DFT results

Task: estimate the r²SCAN result for FrNa2TaO4 (I-42m) (remark: without LO-TO splitting).
Answer: highest zone-center phonon 832 cm⁻¹